When the initial uptake of dicarbonyl(cyclopentadienyl)(ethyl)ruthenium after the inhibitor bis(dimethylamino)dimethylsilane (100 Pa; a full layer wherever it stays) on bare Cu(111) vs. methylated a-SiO₂ as a SiOCH model (2.8 nm⁻² Si-CH₃, 1.4 nm⁻² OH) (precursor partial pressure 10 Pa) is calculated with transition-state theory on rev-vdW-DF2//r2SCAN+rVV10 (no better than guessing on published processes) (remark: this method missed its lab check on sticking probabilities; first steps on ideal surfaces, not a film's selectivity; one patch of a glass that a learned potential made; the limits are for a further step that takes 1 s or no time; the slab may have a lower form; this approach missed its lab check on selectivity; uptake on Cu(111) may be too low), the lower limit of log10 of the uptake rate on Cu(111) over that on SiOCH (150 °C) is 10.3, the lower limit of log10 of the uptake rate on Cu(111) over that on SiOCH (250 °C) is 7.6, the lower limit of log10 of the uptake rate on Cu(111) over that on SiOCH (350 °C) is 5.6, the upper limit of log10 of the uptake rate on Cu(111) over that on SiOCH (150 °C) is 16.6, the upper limit of log10 of the uptake rate on Cu(111) over that on SiOCH (250 °C) is 12.8 and the upper limit of log10 of the uptake rate on Cu(111) over that on SiOCH (350 °C) is 10.6.